Al<sub>7</sub>BN<sub>8</sub> (space group Cm), Mo<sub>i</sub> center, ordered phase of the alloy; HSE (remark: a lower state may be missing; less sure for a partly filled d or f shell; the host's gap may be too narrow; this method missed its lab check); double donor level (+2/+1) above E<sub>v</sub>: 1.60 eV; double donor level (+2/+1) below E<sub>c</sub>: 3.44 eV; donor level (+1/0) above E<sub>v</sub>: 2.28 eV; donor level (+1/0) below E<sub>c</sub>: 2.76 eV; acceptor level (0/-1) above E<sub>v</sub>: 4.09 eV; acceptor level (0/-1) below E<sub>c</sub>: 0.96 eV
*NH<sub>3</sub> + *F → *NH<sub>2</sub> + *HF on ZrAl<sub>3</sub>(110) (D0₂₃, Al-terminated); r²SCAN+rVV10//rev-vdW-DF2 (remark: not checked against measurements); energy change of the surface reaction, each species adsorbed on its own: 1.08 eV
LiF(100), reaction Li* + F* + H2O(g) → Li(OH)* + HF(g) at a top Li atom (originally bonded to 5 F), 1.18 nm² supercell; ωB97M-V//r²SCAN+rVV10 (remark: not checked against measurements); reaction energy ΔE for taking up the ligand: 0.97 eV
aqueous-phase reaction between Si(OH)<sub>2</sub>(CH<sub>3</sub>)(OSiH<sub>3</sub>) and NH<sub>2</sub>OH forming CH<sub>4</sub> and Si(OH)<sub>2</sub>(ONH<sub>2</sub>)(OSiH<sub>3</sub>), 1 M undissociated species in pure water, implicit solvent only; ωB97M-V/SMD//B3LYP-D4 (remark: checked against only a few measurements); free-energy change ΔG from reactants to products at 25 °C: -86.0 kJ mol⁻¹; electronic energy change of the reaction: -88.4 kJ mol⁻¹
gaseous CrO2(NEtMe)2, name: bis(ethylmethylamido)dioxochromium; binary-encounter-Bethe (BEB) theory on Hartree-Fock orbitals with an ωB97M-V threshold (remark: not checked against measurements; its ionization threshold is unsure); maximum total electron ionization cross section σ<sub>max</sub>: 24.9 Å²; electron energy at the peak of the ionisation cross section: 84 eV
diffusion of the pair of substitutional Zn and a vacancy on Al sites along the Σ5 (310)[001] symmetric tilt grain boundary in CsCl-type IrAl; r²SCAN (remark: not checked against measurements); energy change on moving the defect from bulk IrAl to the boundary (negative if energetically favourable): 0.45 eV
pristine (10-10) face of GaN, ordered monolayer of the thiol C11H25NS (R-SH → RS* + H*, R = 11-aminoundecyl, H* on a surface anion); rev-vdW-DF2 (remark: this kind of calculation missed its lab check); packing density with the lowest energy per molecule among 2.43, 3.04 and 4.06: 4.06 molecules/nm²
α-cristobalite SiO2(101) with 4.9 single silanols per nm², band of the O-H stretch of weakly hydrogen-bonded OH bonded to Si (one mode per cell) at the reacting site before the step O-HfBr3* + H2S → O-HfBr2(SH)* + HBr (earlier: HfBr4 binds at O-H and loses Br as HBr), 1.6 nm² cell; r²SCAN+rVV10; average length of the stretching bonds: 0.969 Å; bond-projected interatomic force constant in Cartesian coordinates: 45.1 eV/Å²; H···Br H-bond distance: 2.40 Å
β-phase Si<sub>3</sub>N<sub>4</sub> (0001) surface with areal densities of 6.0 NH<sub>2</sub>/nm² and 6.0 NH/nm², band of the rock of CH3 bonded to C (mixed with the Mo-N stretch of N bonded to C and Mo; the highest in wavenumber of 4 such; one mode per cell) at the reacting site after the step N-H* + Mo(NtBu)2(NMe2)2 → N-Mo(NtBu)2(NMe2)* + HNMe2, 1.5 nm² surface cell; r²SCAN+rVV10 (remark: not checked against measurements; the product may have lower forms); infrared intensity per cell for polarization perpendicular to the surface: 1.5 km/mol
a 6-atom Sb cluster on bare Ge(100), with buckled dimers (p(2×2)), unreacted with the surface; rev-vdW-DF2 (remark: the same calculation in r2SCAN+rVV10 missed its lab check; may include a change of the surface itself); heaped or upright form energy, taken relative to the flat-lying form: 0.30 eV
hydroxylated monoclinic HfO2(-111), with 2.3 terminal OH and 2.3 bridging OH per nm², N atom (in C2CoNO3; bonded to O and Co) of the adsorbed product of the step Co(CO)3(NO) → Co(CO)2(NO)* + CO, coverage 0.76 per nm²; r²SCAN on r²SCAN+rVV10 geometries (remark: the product may have lower forms; less sure, as electrons probably drifted into a level that the hole pulls down); Bader charge of N with the core hole (hole charge included): -0.33 e; gain in QTAIM electron population of the adsorbate due to the core hole (exaggerates the charge transfer): 0.27
W-for-Si substitution at the (114)[1-10] symmetric tilt grain boundary in MoSi<sub>2</sub> with the C11b structure, substituted for the most compressed Si atom, one solute atom per 0.81 nm² of grain boundary; r²SCAN (remark: not checked against measurements); bulk-to-segregation-site energy difference for the solute, substitutional in bulk MoSi<sub>2</sub> as reference (negative = exothermic segregation): -1.28 eV